Computed values

We ran GGA-PBEsol on triclinic ScInTeS$_5$ (P1) and found that its mean electron mass is 1.10 electron masses.